Simulation summary

Calculations on the band of the bend of OH bonded to La and Si (mixed with the Si-O stretch of OH bonded to La and Si; the 3rd highest in wavenumber of 3 such; one mode per cell) at the reacting site before the step La-O-H* + Hf(NMe2)4 → La-O-Hf(NMe2)3* + HNMe2 (earlier: LaCp3 binds at O-H and loses Cp as CpH, then H2O replaces the grafted group's Cp with OH, releasing CpH (twice)) on OH-terminated α-cristobalite SiO2(101) with 4.9 single Si-OH groups per nm² (cell area 1.6 nm²) with r2SCAN+rVV10 (remark: other bonds also changed, which the equation doesn't show) yield an assigned motion's contribution to the vibrational band of 61 %.